Simulation summary

MACE-MPA-0 (machine-learned potential) run on In2GaAl2B3P8 [#16] finished: cell volume per atom = 18.3 Å3/atom
DFT (LDA) run on Ba2ScBiO6 [#148], neutral Li interstitial defect, 30-atom cell (remark: doubtful: the moment doesn't fit the electron count, so bands are partly filled on this k-mesh) finished: M_tot per cell = 0.623 μ_B, maximum spin magnetic moment on a single atom = 0.117 μ_B
PET-OMat-S (machine-learned potential) run on Hf4MnFe3 [P4/mmm] finished: elastic stiffness c44 = 59.27 GPa, ν_H = 0.296, longitudinal acoustic velocity (polycrystalline average) = 4.639 km s⁻¹, transverse acoustic velocity v_T in polycrystalline form = 2.495 km s⁻¹, elastic-constant Debye temperature T_D = 333.1 K
DFT (PBEsol) run on ErH2O2Cl [#11] finished: maximum spin magnetic moment on a single atom = 2.880 μ_B
hybrid DFT (HSE06) run on Y2SnC [#166] (remark: doubtful: it includes the strain energy of another functional's geometry) finished: formation energy = -0.67 eV/atom
HSEsol+SOC run on Ag2HgSnS2Se2 [#5] finished: computed largest spacing between adjacent energy levels near the Fermi level = 0.622 eV, computed occupied-unoccupied gap = 0.622 eV
DFT (PBEsol) run on Mo2CrPtN [#123], neutral missing Pt atom, 30-atom cell finished: N(E) within ~0.4 eV of E_F = 0.829 states/eV per atom, spin polarisation in the vicinity of the Fermi level = 0.93 %, M_tot per cell = 4.207 μ_B, maximum spin magnetic moment on a single atom = 1.454 μ_B
DFT (r2SCAN) run on Mg2Sn2GeO8 [#12], neutral missing O atom (next to 3 Mg and 1 Sn), 26-atom cell, from the pure elements finished: formation enthalpy = 4.28 eV
B1WC run on BaLaF5 [#15] finished: computed largest spacing between adjacent energy levels near the Fermi level = 8.960 eV, computed occupied-unoccupied gap = 8.960 eV
DFT (LDA) run on Y8InSn5 [#82], neutral antisite Y on the Sn sublattice (site 2 of 2), 28-atom cell finished: N(E) within ~0.4 eV of E_F = 0.816 states/eV per atom
hybrid DFT (HSE06) run on (010) SrPt2InSb surface [#11], 6.8 Å film finished: computed E_g = 0.00 eV
OFR2 run on antiperovskite Fe3PtN finished: N(E) within ~0.4 eV of E_F = 0.801 states/eV per atom, spin polarisation in the vicinity of the Fermi level = -65.09 %, maximum spin magnetic moment on a single atom = 2.604 μ_B
DFT (r2SCAN) run on (11-20) BeHfSi surface [#194], 7.4 Å film finished: mean nearest-neighbour (NN) spacing = 2.340 angstrom, height difference between the highest and lowest nuclei in the film = 5.781 angstrom, shortest interatomic distance = 2.126 angstrom
DFT (LDA) run on MnIrCl6 [#5], sheet, 2 layers finished: WF = 6.29 eV
hybrid DFT (HSE06) run on chalcopyrite CuGaS2, I atom occupying a S lattice site, 1 in 16 finished: computed largest spacing between adjacent energy levels near the Fermi level = 1.619 eV, computed occupied-unoccupied gap = 0.000 eV [expt.: undoped CuGaS2 (chalcopyrite, I-42d): band gap = 2.38 eV (298 K)]
vdW-DF-cx run on Mg3ZnAl3Ge2 [P-62m], (10-10) surface, 5.8 Å film finished: computed E_g = 0.00 eV
hybrid DFT (HSE06) run on ScMnSi [#129] (remark: doubtful) finished: cell volume per atom = 17.7 Å3/atom
SG4 run on Rb4GaI5 [#79] (remark: doubtful: it includes the strain energy of another functional's geometry) finished: formation energy = -1.28 eV/atom
HSEsol+SOC run on (110) TaNbMo2 surface [#123], 6.8 Å film finished: N(E) within ~0.2 eV of E_F = 0.819 states/eV per atom
hybrid DFT (HSE06) run on BaBiBO4 [#2], neutral missing B atom, 28-atom cell finished: computed largest spacing between adjacent energy levels near the Fermi level = 2.591 eV, computed occupied-unoccupied gap = 2.591 eV, M_tot per cell = 1 μ_B, maximum spin magnetic moment on a single atom = 0.702 μ_B
hybrid DFT (HSE06) run on Ga2GeO5 [#58], Cd atom occupying a Ga lattice site (6-fold site), 1 in 8 (remark: doubtful: it includes the strain energy of another functional's geometry) finished: substitution energy E_sub = 4.72 eV
DFT (r2SCAN) run on Cr2Fe [#69] (remark: doubtful: the cells may be in different spin or electronic states, so their differences needn't come from the stated change) finished: N(E) within ~0.2 eV of E_F = 0.662 states/eV per atom, spin polarisation in the vicinity of the Fermi level = 21.49 %, maximum spin magnetic moment on a single atom = 2.519 μ_B
DFT (PBEsol) run on LaCN2F [#63], Lu atom occupying a La lattice site, 1 in 6 finished: computed largest spacing between adjacent energy levels near the Fermi level = 2.585 eV, computed occupied-unoccupied gap = 2.585 eV
r²SCAN+SOC run on BaMnGa2Ge [P2/m], In substituting for Ga, 1 in 12 finished: N(E) within ~0.4 eV of E_F = 0.375 states/eV per atom
PET-MAD-S 1.6 (machine-learned potential) run on Hf2Zr6SiCN4 [#5] finished: incompressibility = 173 GPa
DFT (LDA) run on HfRuNiSi2 [#119], neutral antisite Hf on the Ru sublattice, 25-atom cell finished: N(E) within ~0.4 eV of E_F = 0.498 states/eV per atom
PET-OMAD-S (machine-learned potential) run on Lu3TlC [#221], Si atom occupying a C lattice site, 1 in 8 finished: substitution energy E_sub = 1.87 eV
DFT (PBEsol) run on TiV2NiSi2 [R-3m], (11-20) surface, 7.4 Å film finished: N(E) within ~0.2 eV of E_F = 1.009 states/eV per atom
DFT (LDA) run on (010) InGaBP3 surface [#8], 5.5 Å film (remark: doubtful: it includes the strain energy of another functional's geometry) finished: surface energy γ = 0.95 J m-2
DFT (PBEsol) run on Y5SbBi4 [#71] finished: N(E) within ~0.4 eV of E_F = 0.182 states/eV per atom
MACE-MPA-0 (machine-learned potential) run on PtPd5Ag4 [#123] finished: Voigt–Reuss–Hill shear modulus = 42.85 GPa, polycrystalline Young's modulus (Hill) = 115.0 GPa, elastic stiffness c11 = 195.5 GPa, elastic stiffness c12 = 57.58 GPa, elastic stiffness c13 = 108.0 GPa, elastic stiffness c33 = 153.7 GPa
AM05 run on cubic CaSiO3 perovskite [#221], Co atom occupying a Ca lattice site, 25% Co (remark: doubtful: the cell's symmetry or starting geometry may have kept it from a lower structure) finished: maximum spin magnetic moment on a single atom = 2.611 μ_B